{"compound": "VSn3S3Se5", "space_group": "No. 6", "method": "HSEsol", "largest spin moment on one atom [μB]": 1.205}
{"compound": "GeSi3", "space_group": "P31m", "system": "neutral Ge vacancy (site 1 of 2), 72-atom cell", "method": "HSE", "largest spin moment on one atom [μB]": 0.000}
{"compound": "ScCo", "space_group": "Pm-3m", "system": "Ir substituting for Co, 1 in 16", "method": "r²SCAN", "largest spin moment on one atom [μB]": 1.077}
{"compound": "Cs2PdH2", "space_group": "No. 58", "system": "neutral H vacancy (V_{H}), 30-site supercell", "method": "GGA-PBEsol", "remark": "doubtful: the result may have an error that comes from the set-up or the analysis", "largest spin moment on one atom [μB]": 0.041}
{"compound": "FeSbTe(001)", "space_group": "No. 14", "system": "5.9 Å thin film", "method": "GGA-PBEsol", "largest spin moment on one atom [μB]": 2.031}
{"compound": "Nb2W2S5Te3", "space_group": "P3m1", "system": "V substituting for Nb (site 2 of 2), 1 in 6", "method": "HISS", "largest spin moment on one atom [μB]": 1.936}
{"compound": "La2Fe2O3S2(100)", "space_group": "No. 139", "system": "3.9 Å thin film", "method": "r²SCAN", "largest spin moment on one atom [μB]": 3.397}
{"compound": "tetragonal WO3", "space_group": "P4/ncc", "system": "Ni substituting for W, 12.5% Ni", "method": "GGA-PBEsol", "remark": "doubtful: the cells may differ in a second way, such as a distortion that only some of them made, so their differences needn't come from the stated change", "largest spin moment on one atom [μB]": 0.762}